Simulation summary

Task: estimate the r²SCAN+rVV10 result for MgSe$_2$Sn (space group P6$_3$mc) (+1.6% axial strain along [1-100] at fixed cross-section).
Answer: computed band gap 1.17 eV

Task: estimate the HSEsol result for La$_6$LuO$_2$Sc (space group Fm-3m).
Answer: computed band gap 0.00 eV